Simulation summary

compound, space group, functional, density of states within about 0.2 eV of the Fermi level [states/eV per atom]
BaPtIrSi2, No. 119, HSE06, 0.297